Calculated properties

compound	symmetry	functional	remark	result
HfPt9Sn2	P4/mmm	r2SCAN meta-GGA	-	DOS at the Fermi level (SOC included) 0.29 per eV per atom
Sr2CrTaO6	I4/m	r2SCAN+U	-	mean combined spin moment of each Cr atom and the polarization it induces 3 μB
WFe3Si2	P4/mmm	r2SCAN meta-GGA	metallic, and in good metals electrons carry most of the heat	Pugh's ratio B/G 1.52; longitudinal sound velocity 6.49 km/s; transverse sound velocity 3.84 km/s; mean sound velocity vm 4.26 km/s; Debye characteristic temperature 567 K; minimum lattice thermal conductivity 1.6 W/m·K
Sc2ZrNi4Si4	Immm	r2SCAN meta-GGA	-	modulus of rigidity (G) 110 GPa; Young's modulus 268 GPa; Poisson's ratio (μ) 0.22; D_calc 5.68 g cm⁻³; B 161 GPa; universal anisotropy index A^U 0.04
BaFeCr2O8	P-1	r2SCAN+U shifted to the HSE06 gap	-	refractive index at 589 nm for light polarized at 42° to a 0.95; refractive index (589 nm, 49° from c) 1.59; principal refractive index at 589 nm (42° from b) 2.12
EuAsO2I	P21/m	r2SCAN meta-GGA	-	volume 22 Å^3/atom
NiRu3P2	Pmc21	r2SCAN meta-GGA	-	lightness (L*) 78; CIELAB a* (+ red, − green) -1; b* coordinate in CIELAB colour space 3; C* (CIELAB color) 3
SrAl2H2	P-3m1	r2SCAN meta-GGA	-	magnitude of the Al quadrupole coupling constant 6.61 MHz; highest ν_NQR(Al) 1.98 MHz; Vzz(H) 0.61 ×10²¹ V/m²; (Vxx − Vyy)/Vzz at the H site 0.00; magnitude of the H quadrupole coupling constant 0.042 MHz; highest ν_NQR(H) 0.032 MHz